Computed values

* Ni₂MnFe (space group #47), superlattice with a 3 + 3 repeat: DFT (PBEsol) (remark: doubtful) average nearest-neighbor distance around Mn (CN = 12) 2.490 Å